{"compound": "glassy GeSe2", "system": "one CO molecule, at one cell's lowest site, centred 3.2 Å from the nearest atom of the undisturbed glass, closest contact C to Se 3.22 Å, at rest", "method": "r2SCAN+rVV10", "remark": "a learned potential made the glass", "harmonic wavenumber of the guest with the glass held still (highest mode) [cm-1]": 2140, "harmonic wavenumber of the guest with the glass held still (2nd highest mode) [cm-1]": 200, "harmonic wavenumber of the guest with the glass held still (3rd highest mode) [cm-1]": 110, "harmonic wavenumber of the guest with the glass held still (4th highest mode) [cm-1]": 90, "harmonic wavenumber of the guest with the glass held still (5th highest mode) [cm-1]": 80, "harmonic wavenumber of the guest with the glass held still (6th highest mode) [cm-1]": 60}
{"compound": "glassy SnO2", "system": "one He atom, at one cell's bottleneck, in a ring of 5 Sn and 5 O atoms, centred 1.44 Å from the nearest atom of the undisturbed glass, closest contact He to O 1.98 Å, at the transition state", "method": "r2SCAN+rVV10", "remark": "a learned potential made the glass", "harmonic wavenumber of the guest with the glass held still (highest mode) [cm-1]": 760, "harmonic wavenumber of the guest with the glass held still (2nd highest mode) [cm-1]": 510}
{"compound": "glassy Zr2Al2O7", "system": "one H2 molecule, at one cell's lowest site, centred 2.38 Å from the nearest atom of the undisturbed glass, closest contact H to O 2.11 Å, at rest", "method": "r2SCAN+rVV10", "remark": "a learned potential made the glass; for the intact gas, which may also react with the glass", "harmonic wavenumber of the guest with the glass held still (highest mode) [cm-1]": 4220, "harmonic wavenumber of the guest with the glass held still (2nd highest mode) [cm-1]": 710, "harmonic wavenumber of the guest with the glass held still (3rd highest mode) [cm-1]": 600, "harmonic wavenumber of the guest with the glass held still (4th highest mode) [cm-1]": 540, "harmonic wavenumber of the guest with the glass held still (5th highest mode) [cm-1]": 400, "harmonic wavenumber of the guest with the glass held still (6th highest mode) [cm-1]": 360}